Simulation summary

compound & space group & theory & result \\
\hline
Bi$_{12}$ZrO$_{20}$ sillenite & - & r2SCAN & V/N 16.4 Å^3/atom \\
C$_6$O$_3$N$_6$ & P6$_3$/m & QSGW with the vertex & bandgap E$_g$ (QSGW + vertex) 7.83 eV; E$_g$^dir (QSGW + vertex) 7.83 eV \\